Simulation summary

CoAl5 (space group I4/mcm) was studied in DFT-r2SCAN, where its degree of current spin polarization (negative when minority-spin dominated) equals 0.00 %, its minimum directional plasma frequency equals 2.14 eV, its largest principal plasma frequency equals 2.86 eV, its ρ0λ equals 30.1 10⁻¹⁶ Ω m², its product of bulk resistivity and mean free path along the most favourable axis equals 25.8 10⁻¹⁶ Ω m² and its resistivity × electron MFP, worst axis equals 45.2 10⁻¹⁶ Ω m².
ScOs5Al7 (space group I4mm) was studied in DFT-r2SCAN, where its degree of current spin polarization (negative when minority-spin dominated) equals 0.00 %, its minimum directional plasma frequency equals 2.11 eV, its largest principal plasma frequency equals 3.52 eV, its ρ0λ equals 19.6 10⁻¹⁶ Ω m², its product of bulk resistivity and mean free path along the most favourable axis equals 15.4 10⁻¹⁶ Ω m² and its resistivity × electron MFP, worst axis equals 43.6 10⁻¹⁶ Ω m².
cubic Laves phase LuCo2 was studied in DFT-r2SCAN, where its degree of current spin polarization (negative when minority-spin dominated) equals 43 %, its minimum directional plasma frequency equals 3.47 eV, its largest principal plasma frequency equals 3.47 eV, its ρ0λ equals 13.2 10⁻¹⁶ Ω m², its product of bulk resistivity and mean free path along the most favourable axis equals 13.2 10⁻¹⁶ Ω m² and its resistivity × electron MFP, worst axis equals 13.2 10⁻¹⁶ Ω m².
Mn5Co6Si (space group Immm) was studied in DFT-r2SCAN, where its degree of current spin polarization (negative when minority-spin dominated) equals 100 %, its minimum directional plasma frequency equals 2.47 eV, its largest principal plasma frequency equals 2.65 eV, its ρ0λ equals 20.0 10⁻¹⁶ Ω m², its product of bulk resistivity and mean free path along the most favourable axis equals 18.8 10⁻¹⁶ Ω m² and its resistivity × electron MFP, worst axis equals 21.8 10⁻¹⁶ Ω m².
Within DFT-r2SCAN, Ti3Re2NiCu3 (space group I4mm) is found to have a degree of current spin polarization (negative when minority-spin dominated) of 0.00 %, a minimum directional plasma frequency of 1.26 eV, a largest principal plasma frequency of 3.54 eV, a ρ0λ of 15.4 10⁻¹⁶ Ω m², a product of bulk resistivity and mean free path along the most favourable axis of 10.8 10⁻¹⁶ Ω m² and a resistivity × electron MFP, worst axis of 99.8 10⁻¹⁶ Ω m².
ReRh (space group Pnma) was studied in DFT-r2SCAN, where its degree of current spin polarization (negative when minority-spin dominated) equals 0.00 %, its minimum directional plasma frequency equals 4.80 eV, its largest principal plasma frequency equals 5.52 eV, its ρ0λ equals 9.7 10⁻¹⁶ Ω m², its product of bulk resistivity and mean free path along the most favourable axis equals 8.6 10⁻¹⁶ Ω m² and its resistivity × electron MFP, worst axis equals 10.8 10⁻¹⁶ Ω m².
Within DFT-r2SCAN, LaNi2Pt3 (space group P6/mmm) is found to have a degree of current spin polarization (negative when minority-spin dominated) of 0.00 %, a minimum directional plasma frequency of 3.68 eV, a largest principal plasma frequency of 3.85 eV, a ρ0λ of 13.7 10⁻¹⁶ Ω m², a product of bulk resistivity and mean free path along the most favourable axis of 12.2 10⁻¹⁶ Ω m² and a resistivity × electron MFP, worst axis of 14.6 10⁻¹⁶ Ω m².
MoOs3Al2 (space group P-3m1) was studied in DFT-r2SCAN, where its degree of current spin polarization (negative when minority-spin dominated) equals 0.00 %, its minimum directional plasma frequency equals 1.89 eV, its largest principal plasma frequency equals 1.91 eV, its ρ0λ equals 47.4 10⁻¹⁶ Ω m², its product of bulk resistivity and mean free path along the most favourable axis equals 47.1 10⁻¹⁶ Ω m² and its resistivity × electron MFP, worst axis equals 48.2 10⁻¹⁶ Ω m².
Fe4Co3Pt (space group R-3m) was studied in DFT-r2SCAN, where its degree of current spin polarization (negative when minority-spin dominated) equals 82 %, its minimum directional plasma frequency equals 6.36 eV, its largest principal plasma frequency equals 6.40 eV, its ρ0λ equals 9.3 10⁻¹⁶ Ω m², its product of bulk resistivity and mean free path along the most favourable axis equals 9.2 10⁻¹⁶ Ω m² and its resistivity × electron MFP, worst axis equals 9.6 10⁻¹⁶ Ω m².
Within DFT-r2SCAN, B2 LuIr (space group Pm-3m) is found to have a degree of current spin polarization (negative when minority-spin dominated) of 0.00 %, a minimum directional plasma frequency of 3.94 eV, a largest principal plasma frequency of 3.94 eV, a ρ0λ of 19.9 10⁻¹⁶ Ω m², a product of bulk resistivity and mean free path along the most favourable axis of 19.9 10⁻¹⁶ Ω m² and a resistivity × electron MFP, worst axis of 19.9 10⁻¹⁶ Ω m².
Heusler Ru2HfAl was studied in DFT-r2SCAN, where its degree of current spin polarization (negative when minority-spin dominated) equals 0.00 %, its minimum directional plasma frequency equals 4.77 eV, its largest principal plasma frequency equals 4.77 eV, its ρ0λ equals 8.8 10⁻¹⁶ Ω m², its product of bulk resistivity and mean free path along the most favourable axis equals 8.8 10⁻¹⁶ Ω m² and its resistivity × electron MFP, worst axis equals 8.8 10⁻¹⁶ Ω m².
HfNi (space group Pnma) was studied in DFT-r2SCAN, where its degree of current spin polarization (negative when minority-spin dominated) equals 0.00 %, its minimum directional plasma frequency equals 2.53 eV, its largest principal plasma frequency equals 3.12 eV, its ρ0λ equals 16.7 10⁻¹⁶ Ω m², its product of bulk resistivity and mean free path along the most favourable axis equals 13.8 10⁻¹⁶ Ω m² and its resistivity × electron MFP, worst axis equals 21.5 10⁻¹⁶ Ω m².
Within DFT-r2SCAN, MoAlSi (space group P3212) is found to have a degree of current spin polarization (negative when minority-spin dominated) of 0.00 %, a minimum directional plasma frequency of 2.43 eV, a largest principal plasma frequency of 3.84 eV, a ρ0λ of 18.0 10⁻¹⁶ Ω m², a product of bulk resistivity and mean free path along the most favourable axis of 11.9 10⁻¹⁶ Ω m² and a resistivity × electron MFP, worst axis of 24.3 10⁻¹⁶ Ω m².
Within DFT-r2SCAN, ZrCo2Si2 (space group I4/mmm) is found to have a degree of current spin polarization (negative when minority-spin dominated) of 0.00 %, a minimum directional plasma frequency of 3.76 eV, a largest principal plasma frequency of 5.58 eV, a ρ0λ of 12.9 10⁻¹⁶ Ω m², a product of bulk resistivity and mean free path along the most favourable axis of 8.7 10⁻¹⁶ Ω m² and a resistivity × electron MFP, worst axis of 17.0 10⁻¹⁶ Ω m².
L21 TiMnCo2 was studied in DFT-r2SCAN, where its degree of current spin polarization (negative when minority-spin dominated) equals 94 %, its minimum directional plasma frequency equals 3.72 eV, its largest principal plasma frequency equals 3.72 eV, its ρ0λ equals 16.4 10⁻¹⁶ Ω m², its product of bulk resistivity and mean free path along the most favourable axis equals 16.4 10⁻¹⁶ Ω m² and its resistivity × electron MFP, worst axis equals 16.4 10⁻¹⁶ Ω m².
ordered Ta1.5Nb0.5Ni (space group Fmm2) was studied in DFT-r2SCAN, where its degree of current spin polarization (negative when minority-spin dominated) equals 0.00 %, its minimum directional plasma frequency equals 3.49 eV, its largest principal plasma frequency equals 4.34 eV, its ρ0λ equals 10.8 10⁻¹⁶ Ω m², its product of bulk resistivity and mean free path along the most favourable axis equals 8.9 10⁻¹⁶ Ω m² and its resistivity × electron MFP, worst axis equals 12.9 10⁻¹⁶ Ω m².